When Hf3Au4Al2 intermetallic in C2/m is calculated with DFT (r2SCAN), the colour CIELAB (L*) is 79, the colour CIELAB (a*) is 0.00, the colour CIELAB (b*) is 4 and the colour CIELAB (C*) is 4.

We ran DFT (r2SCAN) on the hafnium vanadium boride HfV2B4 in Immm and found that its colour CIELAB (L*) is 77, its colour CIELAB (a*) is 1, its colour CIELAB (b*) is 4 and its colour CIELAB (C*) is 4.

When MoNi intermetallic in P21/m is calculated with DFT (r2SCAN), the colour CIELAB (L*) is 83, the colour CIELAB (a*) is 0.00, the colour CIELAB (b*) is 1 and the colour CIELAB (C*) is 1.

We ran r2SCAN+rVV10 on the rubidium silver chloride RbAg4Cl7 in Immm and found that its colour CIELAB (L*) is 29, its colour CIELAB (a*) is 33, its colour CIELAB (b*) is 22 and its colour CIELAB (C*) is 40.

When the rhodium copper germanide Rh4CuGe2 in R-3m is calculated with DFT (r2SCAN), the colour CIELAB (L*) is 78, the colour CIELAB (a*) is -4, the colour CIELAB (b*) is 8 and the colour CIELAB (C*) is 9.

We ran DFT (r2SCAN) on Sr2HfPt4Ga3 intermetallic in P-4m2 and found that its colour CIELAB (L*) is 75, its colour CIELAB (a*) is 6, its colour CIELAB (b*) is 2 and its colour CIELAB (C*) is 6.

When BaPdAl2 in Cmcm is calculated with DFT (r2SCAN), the colour CIELAB (L*) is 72, the colour CIELAB (a*) is 2, the colour CIELAB (b*) is 8 and the colour CIELAB (C*) is 8.

When Y2GaSe in Cmcm is calculated with DFT (r2SCAN), the colour CIELAB (L*) is 69, the colour CIELAB (a*) is -1, the colour CIELAB (b*) is 7 and the colour CIELAB (C*) is 7.

We ran r2SCAN+rVV10 on the yttrium gold telluride YAuTe2 in Amm2 and found that its colour CIELAB (L*) is 72, its colour CIELAB (a*) is 1, its colour CIELAB (b*) is 10 and its colour CIELAB (C*) is 10.

When ScRhSn4 intermetallic in I4/mcm is calculated with DFT (r2SCAN), the colour CIELAB (L*) is 79, the colour CIELAB (a*) is 0.00, the colour CIELAB (b*) is 4 and the colour CIELAB (C*) is 4.

We ran DFT (r2SCAN) on La2Cu7Al12 intermetallic in P-3 and found that its colour CIELAB (L*) is 85, its colour CIELAB (a*) is -1, its colour CIELAB (b*) is 1 and its colour CIELAB (C*) is 1.

When La6Sb2Se3S in C2/m is calculated with r2SCAN+rVV10, the colour CIELAB (L*) is 57, the colour CIELAB (a*) is -7, the colour CIELAB (b*) is -2 and the colour CIELAB (C*) is 7.

When TiRuIrPt intermetallic in Pmmm is calculated with DFT (r2SCAN), the colour CIELAB (L*) is 84, the colour CIELAB (a*) is -1, the colour CIELAB (b*) is -2 and the colour CIELAB (C*) is 2.

When the zirconium cobalt germanide Zr2Co3Ge in R-3m is calculated with DFT (r2SCAN), the colour CIELAB (L*) is 80, the colour CIELAB (a*) is 0.00, the colour CIELAB (b*) is -3 and the colour CIELAB (C*) is 3.

We ran DFT (r2SCAN) on Mg7Zn2Ga2 intermetallic in C2/m and found that its colour CIELAB (L*) is 93, its colour CIELAB (a*) is 0.00, its colour CIELAB (b*) is 0.00 and its colour CIELAB (C*) is 0.00.

When the lanthanum scandium magnesium germanide LaScMgGe2 in I-4m2 is calculated with DFT (r2SCAN), the colour CIELAB (L*) is 74, the colour CIELAB (a*) is 2, the colour CIELAB (b*) is 1 and the colour CIELAB (C*) is 2.

When Ca3Ni2Zn9 intermetallic in Immm is calculated with DFT (r2SCAN), the colour CIELAB (L*) is 84, the colour CIELAB (a*) is -1, the colour CIELAB (b*) is 3 and the colour CIELAB (C*) is 3.

When cubic Laves phase Al2Pu is calculated with DFT (r2SCAN), the colour CIELAB (L*) is 78, the colour CIELAB (a*) is 4, the colour CIELAB (b*) is -2 and the colour CIELAB (C*) is 4.

We ran DFT (r2SCAN) on Nb2Rh3Zn in P4/mmm and found that its colour CIELAB (L*) is 82, its colour CIELAB (a*) is -1, its colour CIELAB (b*) is 4 and its colour CIELAB (C*) is 4.

When YMg11Zn intermetallic in C2/m is calculated with DFT (r2SCAN), the colour CIELAB (L*) is 91, the colour CIELAB (a*) is 0.00, the colour CIELAB (b*) is -1 and the colour CIELAB (C*) is 1.

We ran DFT (r2SCAN) on La2PtCuGe4 in Amm2 and found that its colour CIELAB (L*) is 77, its colour CIELAB (a*) is -1, its colour CIELAB (b*) is 5 and its colour CIELAB (C*) is 5.

When SrRu2Ga5 intermetallic in Immm is calculated with DFT (r2SCAN), the colour CIELAB (L*) is 79, the colour CIELAB (a*) is 0.00, the colour CIELAB (b*) is 7 and the colour CIELAB (C*) is 7.

When the lanthanum nickel arsenide La2Ni3As in Fmmm is calculated with DFT (r2SCAN), the colour CIELAB (L*) is 79, the colour CIELAB (a*) is 1, the colour CIELAB (b*) is 4 and the colour CIELAB (C*) is 5.

When WRhPt3 intermetallic in C2/c is calculated with DFT (r2SCAN), the colour CIELAB (L*) is 86, the colour CIELAB (a*) is -1, the colour CIELAB (b*) is 0.00 and the colour CIELAB (C*) is 1.